Computed values

Ag4In2SbAsSe8 (Cm) | PBEsol | volume 27 Å³ per atom